At the r²SCAN+rVV10 level, a surface Ta atom (bonded to 5 C; 0.2 Å below the surface's top heavy atom; one of 13 alike) of bare TaC(100) surface shows a d_min(Ta–C) of 2.07 Å and a length of the longest tantalum–carbon bond of 2.23 Å.